First-principles data

| Formula | Case | Theory | Remark | Si 2p core-electron binding energy shift (ΔCEBE), with the average inside the silicon set to zero [eV] | Si 2p BE shift due to initial-state effects, relative to the average BE inside the Si [eV] | Electronic relaxation contribution to the Si 2p BE shift from the average over interior atoms of the silicon layer [eV] |
|---|---|---|---|---|---|---|
| SiO2-covered Si(001) | Si atom (bonded to 1 O at 1.64 Å and 3 Si at 2.31 to 2.33 Å; 2.2 Å into the Si from the interface) in a stack | PBEsol ΔSCF on HSE06 geometries | atoms' shifts narrowly missed their lab check; one small model of the interface; the frozen core made Si's shifts 12% too large in test molecules | 0.43 | 0.08 | 0.35 |